Calculated properties

* Zr segregated at the Σ3 (112)[11̄0] symmetric tilt grain boundary in fcc Cu, solute coverage of one atom per 0.63 nm²: DFT-PBEsol (remark: the same calculation in r2SCAN missed its lab check) segregation energy at the most stable site, relative to a substitutional site in bulk Cu (negative = favorable segregation) -0.65 eV